Calculated properties

According to binary-encounter-Bethe (BEB) theory on G0W0 levels//ωB97X-D3(BJ), gaseous BMe(NH2)2 (name: diamino(methyl)borane) (remark: not checked against measurements) has a total electron ionization cross section at 70 eV of 10.8 Å², a total electron ionization cross section at 100 eV of 10.5 Å², a total electron ionization cross section at 200 eV of 8.37 Å², a total electron ionization cross section at 500 eV of 4.92 Å² and a total electron ionization cross section at 1000 eV of 2.98 Å².
According to binary-encounter-Bethe (BEB) theory on Hartree-Fock orbitals with an ωB97M-V threshold, gaseous La(OEt)3 (name: triethoxolanthanum) (remark: not checked against measurements) has a total electron ionization cross section at 70 eV of 26.4 Å², a total electron ionization cross section at 100 eV of 26.1 Å², a total electron ionization cross section at 200 eV of 21.2 Å², a total electron ionization cross section at 500 eV of 12.6 Å² and a total electron ionization cross section at 1000 eV of 7.70 Å².
At the binary-encounter-Bethe (BEB) theory on G0W0 levels//ωB97X-D3(BJ) level, gaseous Mg(OH)(Me-amd) (name: (N,N'-dimethylacetamidinato)(hydroxo)magnesium) (remark: not checked against measurements) shows a total electron ionization cross section at 70 eV of 20.3 Å², a total electron ionization cross section at 100 eV of 19.8 Å², a total electron ionization cross section at 200 eV of 15.8 Å², a total electron ionization cross section at 500 eV of 9.31 Å² and a total electron ionization cross section at 1000 eV of 5.65 Å².
According to binary-encounter-Bethe (BEB) theory on G0W0 levels//ωB97X-D3(BJ), gaseous SiBr2I (name: dibromoiodosilyl radical) (remark: not checked against measurements) has a total electron ionization cross section at 70 eV of 17.0 Å², a total electron ionization cross section at 100 eV of 15.6 Å², a total electron ionization cross section at 200 eV of 11.4 Å², a total electron ionization cross section at 500 eV of 6.26 Å² and a total electron ionization cross section at 1000 eV of 3.69 Å².
According to binary-encounter-Bethe (BEB) theory on G0W0 levels//ωB97X-D3(BJ), gaseous GaCl2(OPh) (name: dichloro(phenoxo)gallium) (remark: not checked against measurements) has a total electron ionization cross section at 70 eV of 24.0 Å², a total electron ionization cross section at 100 eV of 23.5 Å², a total electron ionization cross section at 200 eV of 18.9 Å², a total electron ionization cross section at 500 eV of 11.4 Å² and a total electron ionization cross section at 1000 eV of 7.03 Å².
At the binary-encounter-Bethe (BEB) theory on G0W0 levels//ωB97X-D3(BJ) level, gaseous ZnMe(NHtBu) (name: (tert-butylamido)(methyl)zinc) (remark: not checked against measurements) shows a total electron ionization cross section at 70 eV of 20.3 Å², a total electron ionization cross section at 100 eV of 20.0 Å², a total electron ionization cross section at 200 eV of 16.4 Å², a total electron ionization cross section at 500 eV of 10.1 Å² and a total electron ionization cross section at 1000 eV of 6.26 Å².
According to binary-encounter-Bethe (BEB) theory on Hartree-Fock orbitals with an ωB97M-V threshold, gaseous Ti(C5Me5)H3 (name: trihydrido(pentamethylcyclopentadienyl)titanium) (remark: not checked against measurements) has a total electron ionization cross section at 70 eV of 27.9 Å², a total electron ionization cross section at 100 eV of 27.1 Å², a total electron ionization cross section at 200 eV of 21.5 Å², a total electron ionization cross section at 500 eV of 12.6 Å² and a total electron ionization cross section at 1000 eV of 7.65 Å².
According to binary-encounter-Bethe (BEB) theory on G0W0 levels//ωB97X-D3(BJ), gaseous SnMe(OMe) (name: methoxo(methyl)tin) (remark: not checked against measurements) has a total electron ionization cross section at 70 eV of 12.7 Å², a total electron ionization cross section at 100 eV of 12.2 Å², a total electron ionization cross section at 200 eV of 9.46 Å², a total electron ionization cross section at 500 eV of 5.46 Å² and a total electron ionization cross section at 1000 eV of 3.29 Å².